Task: estimate the PBEsol result for B2 CoZr [Pm-3m] (remark: not the ground state).
Answer: electronic DOS in a window of about ±0.2 eV centered on the Fermi energy 1.165 states/eV per atom, ⟨v_F⟩ 3.849 10⁵ m/s, spin polarization P close to the Fermi level -11.11 % and largest atomic spin magnetic moment 0.477 μ_B

Task: estimate the LDA result for Mo (-1.6% biaxial strain in the (110) plane).
Answer: electronic DOS in a window of about ±0.2 eV centered on the Fermi energy 0.600 states/eV per atom, ⟨v_F⟩ 8.347 10⁵ m/s, energy relative to the unstrained structure 12.73 meV atom⁻¹ and average in-plane stress (tensile positive) -8.528 GPa

Task: estimate the r2SCAN+rVV10 result for Cu3Au-type PtCu3 (+1% uniaxial strain along [110]).
Answer: electronic DOS in a window of about ±0.2 eV centered on the Fermi energy 0.445 states/eV per atom and ⟨v_F⟩ 5.971 10⁵ m/s

Task: estimate the PBEsol result for TaNb4Mo [#65] (+2% uniaxial strain along [100], other dimensions held).
Answer: electronic DOS in a window of about ±0.2 eV centered on the Fermi energy 1.221 states/eV per atom, energy relative to the unstrained structure 6.496 meV atom⁻¹ and uniaxial stress σ (positive in tension) 5.826 GPa

Task: estimate the HSE06 result for NdTeSe2O [#129].
Answer: electronic DOS in a window of about ±0.2 eV centered on the Fermi energy 0.477 states/eV per atom, spin polarization P close to the Fermi level 73.98 % and largest atomic spin magnetic moment 2.956 μ_B

Task: estimate the vdW-DF3-opt1 result for MgZrCuZn [F-43m].
Answer: electronic DOS in a window of about ±0.2 eV centered on the Fermi energy 0.410 states/eV per atom and ⟨v_F⟩ 5.982 10⁵ m/s

Task: estimate the MS-PBEl result for Y2AgSi [#225] (on the lattice of La2AgSi).
Answer: electronic DOS in a window of about ±0.2 eV centered on the Fermi energy 0.848 states/eV per atom and ⟨v_F⟩ 3.296 10⁵ m/s

Task: estimate the HSE06 result for TiNb2Al2 [#127] (on the lattice of TiMo2Al2).
Answer: electronic DOS in a window of about ±0.2 eV centered on the Fermi energy 0.522 states/eV per atom